First-principles data

Task: estimate the HSE result for Al3RhMg2 (space group No. 166) (at 10 gigapascals).
Answer: elastic stiffness coefficient c33 302.3 GPa, elastic stiffness coefficient c44 88.96 GPa, Poisson's ratio from the Hill-averaged bulk and shear moduli 0.244, polycrystalline longitudinal elastic wave velocity vl 7.762 km/s, speed of sound (shear waves, polycrystal) 4.516 km/s and θD from elastic constants 600.8 K

Q: What does GGA-PBEsol give for PdYSi (space group No. 194)?
A: The elastic stiffness coefficient c33 is 93.28 GPa, the elastic stiffness coefficient c44 is 58.41 GPa, the Poisson's ratio from the Hill-averaged bulk and shear moduli is 0.305, the polycrystalline longitudinal elastic wave velocity vl is 5.114 km/s, the speed of sound (shear waves, polycrystal) is 2.710 km/s and the θD from elastic constants is 339.2 K.

Q: What does HSE give for Al2Co2Y (space group No. 139)?
A: The elastic stiffness coefficient c33 is 190.5 GPa, the elastic stiffness coefficient c44 is 30.33 GPa, the Poisson's ratio from the Hill-averaged bulk and shear moduli is 0.369, the polycrystalline longitudinal elastic wave velocity vl is 5.603 km/s, the speed of sound (shear waves, polycrystal) is 2.556 km/s and the θD from elastic constants is 342.6 K.

Task: estimate the rev-vdW-DF2 result for O1-nickel dioxide (input structure in space group P-3m1).
Answer: elastic stiffness coefficient c33 38.39 GPa, elastic stiffness coefficient c44 11.05 GPa and Poisson's ratio from the Hill-averaged bulk and shear moduli 0.243

Task: estimate the GGA-PBEsol result for CdGa2O4 (cadmium gallate) (space group No. 111).
Answer: elastic stiffness coefficient c33 151.3 GPa, elastic stiffness coefficient c44 31.07 GPa and Poisson's ratio from the Hill-averaged bulk and shear moduli 0.361

Task: estimate the HSE result for Sn2Ni5 (space group No. 123).
Answer: elastic stiffness coefficient c33 200.8 GPa, elastic stiffness coefficient c44 88.52 GPa, Poisson's ratio from the Hill-averaged bulk and shear moduli 0.339, polycrystalline longitudinal elastic wave velocity vl 5.022 km/s, speed of sound (shear waves, polycrystal) 2.476 km/s and θD from elastic constants 344.6 K

Q: What does HSE give for Sn2TiSc3N2 (space group No. 156)?
A: The elastic stiffness coefficient c33 is 267.1 GPa, the elastic stiffness coefficient c44 is 84.58 GPa, the Poisson's ratio from the Hill-averaged bulk and shear moduli is 0.219, the polycrystalline longitudinal elastic wave velocity vl is 6.554 km/s, the speed of sound (shear waves, polycrystal) is 3.933 km/s and the θD from elastic constants is 513.3 K.

Task: estimate the HSE result for Au3Sr4Sb (space group No. 139).
Answer: elastic stiffness coefficient c33 67.09 GPa, elastic stiffness coefficient c44 17.96 GPa, Poisson's ratio from the Hill-averaged bulk and shear moduli 0.281, polycrystalline longitudinal elastic wave velocity vl 2.942 km/s, speed of sound (shear waves, polycrystal) 1.625 km/s and θD from elastic constants 174.1 K

Q: What does r²SCAN give for Ga4NiRu2Y (space group No. 166)?
A: The elastic stiffness coefficient c33 is 157.9 GPa, the elastic stiffness coefficient c44 is 61.25 GPa, the Poisson's ratio from the Hill-averaged bulk and shear moduli is 0.309, the polycrystalline longitudinal elastic wave velocity vl is 4.996 km/s, the speed of sound (shear waves, polycrystal) is 2.626 km/s and the θD from elastic constants is 348.1 K.

Q: What does r2SCAN+rVV10 give for H4GeNCl3 (space group R3) (on the lattice of H4SnNCl3)?
A: The elastic stiffness coefficient c33 is 7.25 GPa, the elastic stiffness coefficient c44 is 6.48 GPa, the Poisson's ratio from the Hill-averaged bulk and shear moduli is 0.218, the polycrystalline longitudinal elastic wave velocity vl is 2.566 km/s, the speed of sound (shear waves, polycrystal) is 1.541 km/s and the θD from elastic constants is 189.7 K.

Q: What does GGA-PBEsol give for MnHf4 (space group No. 87)?
A: The elastic stiffness coefficient c33 is 247.8 GPa, the elastic stiffness coefficient c44 is 44.69 GPa, the Poisson's ratio from the Hill-averaged bulk and shear moduli is 0.327, the polycrystalline longitudinal elastic wave velocity vl is 3.705 km/s, the speed of sound (shear waves, polycrystal) is 1.881 km/s and the θD from elastic constants is 235.2 K.

Q: What does HSE give for ordered Ge0.2Si0.8 (space group No. 141)?
A: The elastic stiffness coefficient c33 is 160.9 GPa, the elastic stiffness coefficient c44 is 79.20 GPa, the Poisson's ratio from the Hill-averaged bulk and shear moduli is 0.212, the calculated Vickers hardness (empirical relation) is 10.05 GPa, the polycrystalline longitudinal elastic wave velocity vl is 7.812 km/s and the speed of sound (shear waves, polycrystal) is 4.724 km/s.
Measurements on Ge0.2Si0.8 (alloy, Fd-3m) find a Poisson's ratio of 0.235 (polycrystal, n-type, ball milled and hot pressed) and a nanoindentation hardness of 13.7 GPa (polycrystal, n-type, ball milled, spark plasma sintered).

Task: estimate the GGA-PBEsol result for Hf2NbMo3 (space group R-3m).
Answer: elastic stiffness coefficient c33 294.4 GPa, elastic stiffness coefficient c44 62.40 GPa, Poisson's ratio from the Hill-averaged bulk and shear moduli 0.342, polycrystalline longitudinal elastic wave velocity vl 5.030 km/s, speed of sound (shear waves, polycrystal) 2.466 km/s and θD from elastic constants 314.9 K

Task: estimate the GGA-PBEsol result for W4C3 (space group No. 166) (keeping the V4C3 lattice).
Answer: elastic stiffness coefficient c33 958.9 GPa, elastic stiffness coefficient c44 325.8 GPa, Poisson's ratio from the Hill-averaged bulk and shear moduli 0.336, polycrystalline longitudinal elastic wave velocity vl 7.284 km/s, speed of sound (shear waves, polycrystal) 3.620 km/s and θD from elastic constants 570.5 K

Q: What does GGA-PBEsol give for PbZrO3 (PZO) (space group No. 148)?
A: The elastic stiffness coefficient c33 is 16.69 GPa, the elastic stiffness coefficient c44 is 21.20 GPa, the Poisson's ratio from the Hill-averaged bulk and shear moduli is 0.261, the polycrystalline longitudinal elastic wave velocity vl is 3.251 km/s, the speed of sound (shear waves, polycrystal) is 1.849 km/s and the θD from elastic constants is 241.3 K.

Task: estimate the HSE result for Ca2GeO4 (calcium orthogermanate) (space group No. 139) (at 16 gigapascals).
Answer: elastic stiffness coefficient c33 419.1 GPa, elastic stiffness coefficient c44 103.5 GPa, Poisson's ratio from the Hill-averaged bulk and shear moduli 0.278, polycrystalline longitudinal elastic wave velocity vl 8.887 km/s, speed of sound (shear waves, polycrystal) 4.928 km/s and θD from elastic constants 741.5 K

Task: estimate the r²SCAN result for Zr5HfSe6 (space group No. 189).
Answer: elastic stiffness coefficient c33 188.6 GPa, elastic stiffness coefficient c44 63.78 GPa, Poisson's ratio from the Hill-averaged bulk and shear moduli 0.322, polycrystalline longitudinal elastic wave velocity vl 4.856 km/s, speed of sound (shear waves, polycrystal) 2.489 km/s and θD from elastic constants 293.5 K

Q: What does GGA-PBEsol give for Nb2NiAl3 (space group R-3m)?
A: The elastic stiffness coefficient c33 is 317.9 GPa, the elastic stiffness coefficient c44 is 110.9 GPa, the Poisson's ratio from the Hill-averaged bulk and shear moduli is 0.225, the polycrystalline longitudinal elastic wave velocity vl is 7.201 km/s, the speed of sound (shear waves, polycrystal) is 4.287 km/s and the θD from elastic constants is 577.8 K.

Task: estimate the GGA-PBEsol result for YSc2SiC (space group P4/mmm).
Answer: elastic stiffness coefficient c33 237.9 GPa, elastic stiffness coefficient c44 62.46 GPa, Poisson's ratio from the Hill-averaged bulk and shear moduli 0.193, polycrystalline longitudinal elastic wave velocity vl 7.368 km/s, speed of sound (shear waves, polycrystal) 4.543 km/s and θD from elastic constants 565.4 K

Task: estimate the GGA-PBEsol result for HfN (hafnium nitride) (space group No. 194) (input structure in space group P63/mmc).
Answer: elastic stiffness coefficient c33 581.4 GPa, elastic stiffness coefficient c44 135.5 GPa, Poisson's ratio from the Hill-averaged bulk and shear moduli 0.246, polycrystalline longitudinal elastic wave velocity vl 6.064 km/s, speed of sound (shear waves, polycrystal) 3.518 km/s and θD from elastic constants 516.6 K
Measurements on HfN (Fm-3m) find a Debye temperature of 421 K (calorimetric). Measurements on HfN (cubic, Fm-3m) find a Poisson's ratio of 0.25.

Task: estimate the r²SCAN result for Mg4As2N (space group No. 139).
Answer: elastic stiffness coefficient c33 153.6 GPa, elastic stiffness coefficient c44 23.14 GPa, Poisson's ratio from the Hill-averaged bulk and shear moduli 0.312, polycrystalline longitudinal elastic wave velocity vl 5.884 km/s, speed of sound (shear waves, polycrystal) 3.076 km/s and θD from elastic constants 400.5 K

Task: estimate the r²SCAN result for LaGeNbO6 (space group No. 163).
Answer: elastic stiffness coefficient c33 180.8 GPa, elastic stiffness coefficient c44 55.41 GPa, Poisson's ratio from the Hill-averaged bulk and shear moduli 0.333, polycrystalline longitudinal elastic wave velocity vl 6.397 km/s, speed of sound (shear waves, polycrystal) 3.200 km/s and θD from elastic constants 451.8 K

Q: What does GGA-PBEsol give for BaCuAsF (space group P4/nmm)?
A: The elastic stiffness coefficient c33 is 79.29 GPa, the elastic stiffness coefficient c44 is 36.07 GPa, the Poisson's ratio from the Hill-averaged bulk and shear moduli is 0.292, the polycrystalline longitudinal elastic wave velocity vl is 4.103 km/s, the speed of sound (shear waves, polycrystal) is 2.223 km/s and the θD from elastic constants is 273.4 K.

Task: estimate the GGA-PBEsol result for ordered Sc0.4In0.4Ga0.2N (space group No. 166).
Answer: elastic stiffness coefficient c33 379.9 GPa, elastic stiffness coefficient c44 86.34 GPa, Poisson's ratio from the Hill-averaged bulk and shear moduli 0.286, polycrystalline longitudinal elastic wave velocity vl 7.048 km/s, speed of sound (shear waves, polycrystal) 3.859 km/s and θD from elastic constants 570.1 K

Q: What does r²SCAN give for Pd12NbZrSb2 (space group No. 139)?
A: The elastic stiffness coefficient c33 is 250.2 GPa, the elastic stiffness coefficient c44 is 83.54 GPa, the Poisson's ratio from the Hill-averaged bulk and shear moduli is 0.342, the polycrystalline longitudinal elastic wave velocity vl is 4.820 km/s, the speed of sound (shear waves, polycrystal) is 2.360 km/s and the θD from elastic constants is 313.4 K.

Q: What does r²SCAN give for Sc3CoGa3Ge2 (space group P-62m)?
A: The elastic stiffness coefficient c33 is 207.6 GPa, the elastic stiffness coefficient c44 is 95.03 GPa, the Poisson's ratio from the Hill-averaged bulk and shear moduli is 0.211, the polycrystalline longitudinal elastic wave velocity vl is 5.860 km/s, the speed of sound (shear waves, polycrystal) is 3.546 km/s and the θD from elastic constants is 456.9 K.

Task: estimate the HSE result for In3CuSc2 (space group No. 156).
Answer: elastic stiffness coefficient c33 110.4 GPa, elastic stiffness coefficient c44 52.87 GPa, Poisson's ratio from the Hill-averaged bulk and shear moduli 0.242, polycrystalline longitudinal elastic wave velocity vl 4.569 km/s, speed of sound (shear waves, polycrystal) 2.667 km/s and θD from elastic constants 316.9 K

Q: What does HSE give for Al3Ga3P4Sb2 (space group No. 156)?
A: The elastic stiffness coefficient c33 is 156.0 GPa, the elastic stiffness coefficient c44 is 38.71 GPa, the Poisson's ratio from the Hill-averaged bulk and shear moduli is 0.246, the calculated Vickers hardness (empirical relation) is 6.702 GPa, the polycrystalline longitudinal elastic wave velocity vl is 5.798 km/s and the speed of sound (shear waves, polycrystal) is 3.363 km/s.

Task: estimate the r2SCAN+D3(BJ) result for FeO4 (space group No. 121).
Answer: elastic stiffness coefficient c33 32.40 GPa, elastic stiffness coefficient c44 8.55 GPa and Poisson's ratio from the Hill-averaged bulk and shear moduli 0.293

Q: What does HSE give for ordered YTe0.5S0.5 (space group No. 194)?
A: The elastic stiffness coefficient c33 is 139.8 GPa, the elastic stiffness coefficient c44 is 69.60 GPa, the Poisson's ratio from the Hill-averaged bulk and shear moduli is 0.256, the polycrystalline longitudinal elastic wave velocity vl is 5.017 km/s, the speed of sound (shear waves, polycrystal) is 2.872 km/s and the θD from elastic constants is 326.8 K.

Q: What does GGA-PBEsol give for Y2MgS3 (space group No. 164)?
A: The elastic stiffness coefficient c33 is 136.5 GPa, the elastic stiffness coefficient c44 is 64.97 GPa, the Poisson's ratio from the Hill-averaged bulk and shear moduli is 0.271, the polycrystalline longitudinal elastic wave velocity vl is 6.042 km/s, the speed of sound (shear waves, polycrystal) is 3.386 km/s and the θD from elastic constants is 416.6 K.

Q: What does GGA-PBEsol give for PbCu2Hf2SiAs2 (space group No. 115) (keeping the Hf2Cu2GeSiAs2 lattice)?
A: The elastic stiffness coefficient c33 is 227.7 GPa, the elastic stiffness coefficient c44 is 81.79 GPa, the Poisson's ratio from the Hill-averaged bulk and shear moduli is 0.284, the polycrystalline longitudinal elastic wave velocity vl is 5.040 km/s, the speed of sound (shear waves, polycrystal) is 2.769 km/s and the θD from elastic constants is 367.0 K.